Calculated properties

compound; system; functional; remark; result
nitrided SiO2 on the polar faces of 4H-SiC; "added Al atom (bonded to 3 C at 1.91 to 1.92 Å; 3.5 Å into the 4H-SiC from the interface at the Si face (0001) of 4H-SiC) at Al on Si's site with added H (charge 0; 1.5 Å into the 4H-SiC from the interface at the Si face (0001) of 4H-SiC) in a stack"; HSE06 ΔSCF; "atoms' shifts narrowly missed their lab check; one small model of the interface"; core-level Al 2p binding energy (from the valence band maximum of 4H-SiC, calibrated to one measured line) 72.01 eV
monoclinic-phase HfO2(001) capacitor with Ti3AlC(001) electrodes; "Al atom (bonded to 11 Ti at 2.81 to 2.97 Å; 3.1 Å from the defect's centre; 4.1 Å into the electrode from the electrode's other outer plane) at a Ti vacancy (4.1 Å into the electrode from the electrode's outer plane) in a stack"; PBEsol ΔSCF on r2SCAN geometries; "atoms' shifts narrowly missed their lab check; one small model of the interface; the stack's own moments are left out"; core-level Al 2p binding energy (from the Fermi level, calibrated to one measured line) 72.23 eV